First-principles data

| Formula | Symmetry | System | Functional | Result | observed |
|---|---|---|---|---|---|
| tetragonal Cu2Ni13Ge5 | P4/m, #83 | - | r2SCAN meta-GGA | modulus of rigidity 93 GPa; modulus of elasticity 243 GPa | - |
| HfTi2C2As | P63/mmc | - | r2SCAN meta-GGA | formation enthalpy -1.05 eV atom⁻¹ | - |
| hexagonal Th6Pr4H6Se15 | P6_3/m, #176 | - | r2SCAN meta-GGA | formation enthalpy -1.81 eV atom⁻¹ | - |
| two-layer pseudowollastonite (CaSiO3) | C2/c | - | SCAN | formation enthalpy -3.28 eV atom⁻¹ | formation enthalpy = -377.4 kcal/mol (α (pseudowollastonite), 298 K) |
| orthorhombic VScO3 | Pnma, #62 | - | HSE06 hybrid DFT | maximum atomic magnetic moment μ_max 1.51 μB; saturation magnetization 0.00 T; ferromagnetic stabilization energy relative to the lowest competing magnetic order -2 meV per magnetic atom | - |
| C14 zirconium dialuminide | P6_3/mmc, #194 | - | r2SCAN meta-GGA | modulus of rigidity 99 GPa; modulus of elasticity 234 GPa | - |
| hexagonal Co16Ta3 | P6_3/m, #176 | (11-20)-oriented surface | r2SCAN meta-GGA | γ_surf 2.63 J m⁻² | - |
| K5Cr8S16 | R-3m | - | r2SCAN meta-GGA | calculated density 2.89 g/cm3; energy relative to the most stable decomposition products 81 meV/atom; cohesion energy 3.82 eV atom⁻¹; total density of states (TDOS) at EF 0.45 per eV per atom | - |